Calculated properties

| crystal | space group | system | method | remark | lowest optical-branch frequency at the BZ center (negative for an imaginary mode) [cm⁻¹] |
|---|---|---|---|---|---|
| Sn₂Pb₂S₂TeSe | Pm, no. 6 | +2.4% axial strain along [100] at fixed cross-section | rVV10 | - | 21.64 |
| BSeCl | Amm2 | +1% uniaxial strain along [010] | PET-OMAD-S+D3(BJ) (machine-learned potential) | doubtful: it relaxed to a cell whose proportions differ from the given one's by over 8% | 67.19 |